First-principles data

Compound, Space group, Case, Theory, Remark, Energy relative to the Cm ordering [meV/atom]
FeCo3Pd, "P-1, #2", "62% unlike-species pairs, P-1 ordering", MACE-MPA-0 (machine-learned potential), -, -5.494
BaNa2GeSSe3, Cmc21, -, HSE06, -, -2.067
Al2Ga2N2PAs, "Amm2, #38", "67% unlike-species pairs, Amm2 ordering", MACE-MPA-0 (machine-learned potential), doubtful: it relaxed to a cell whose proportions differ from the given one's by over 8%, -4.430
GaAlBSb3, Cm, P1 order with 57% unlike pairs, LDA, doubtful: it includes the strain energy of another functional's geometry, 25.57